Simulation summary

When Al4As2PSb (space group Pm, No. 6) is calculated with DFT-r2SCAN, the hole effective mass (harmonic mean over directions) is 0.294 m0.

When YScInN3 (space group Imm2) is calculated with DFT-PBEsol, the hole effective mass (harmonic mean over directions) is 0.626 m0.

We ran DFT (LDA) on GeLaNbO8Si (space group I-4m2, No. 119) and found that its hole effective mass (harmonic mean over directions) is 1.181 m0, its polycrystalline shear modulus in the Voigt-Reuss-Hill approximation is 73.74 GPa, its VRH Young's modulus is 197.0 GPa, its C11 is 368.6 GPa, its C12 is 64.85 GPa and its C13 is 137.4 GPa.

We ran r2SCAN+D3(BJ) on HfZrS4 (space group C2/m) and found that its hole effective mass (harmonic mean over directions) is 0.789 m0.